Computed values

Crystal  Space group  Case  Method  Remark  Result
Al4Ga3ZnCa2  P-4m2  Sn on the Ga site (4-fold site), substitution level 1/12  HISS  -  DOS near EF (about ±0.4 eV) 0.182 states/eV per atom
Zn3Ca2Ge  Pmc2_1  -  LDA  doubtful: it includes the strain energy of another functional's geometry  E_form -0.43 eV atom⁻¹
CrMgCs2H6  P-3m1  -  HSE  -  calculated energy gap between occupied and unoccupied states 2.120 eV; maximum atom-resolved spin moment 1.987 Bohr magnetons
CdMgSSe  Pm  -  SevenNet-l3i5 (machine-learned potential)  -  atomic volume 26.5 Å³/atom